DFT results

Calculations on ordered Zn<sub>0.5</sub>Cd<sub>0.25</sub>Hg<sub>0.25</sub>S<sub>0.75</sub>Se<sub>0.25</sub> (space group Pm) (biaxially strained by -1.2% in the (001) plane) with evGW0@r2SCAN yield a computed min. direct gap of 1.637 eV.
Calculations on BeCd2Hg2Se5 (space group I-4m2) with DFT (r2SCAN) yield a density ρ of 6.458 g/cm^3, a mean nearest-neighbour (NN) spacing of 2.556 Å, a unit-cell edge length a of 4.152 Å, a lattice constant c of 30.72 Å and an average of the 4 shortest interatomic distances from the Be site of 2.351 Å.
Calculations on Ba<sub>2</sub>ScO<sub>3</sub>F (space group P4/nmm) (-0.8% axial strain in the [001] direction) with DFT (r2SCAN) yield a lowest Γ-point phonon frequency excluding acoustic modes (imaginary reported as negative) of 44.82 cm-1.
Calculations on AgZn<sub>2</sub>AlO<sub>4</sub> (space group I-42m) with hybrid DFT (HSE06) yield a computed min. direct gap of 2.386 eV and a direction-averaged hole mass m<sub>h</sub> (harmonic mean) of 2.046 m_0.